Simulation summary

compound; symmetry; method; average interband contribution to Im(ε) in the 800–2500 nm range
tetragonal Zr4GaGe; P4/mcc, no. 124; r2SCAN; 31